Task: estimate the HSE06 result for Rh substituting for Ga (Rh_{Ga}) in wurtzite gallium(III) nitride in P6_3mc, No. 186 (charge -1, spin 3/2, about C3v symmetry, nucleus: Ga with 4 N at 1.90 to 1.97 Å, 3.19 Å from the atom with the most spin, mean of 3 alike) (remark: the isotropic part lacks core polarization).
Answer: isotropic ⁶⁹Ga hyperfine coupling a 3.53 MHz and axial ⁶⁹Ga hyperfine coupling b (A∥ = a + 2b) -0.67 MHz